DFT results

crystal & space group & method & remark & m$_{e}$* [m_e] \\
\hline
cubic perovskite YAlO$_{3}$ & Pm$\bar{3}$m & DFT (PBEsol) & - & 0.46 \\
HfSiC$_{2}$ & R3m & PW91 & doubtful & 0.62 \\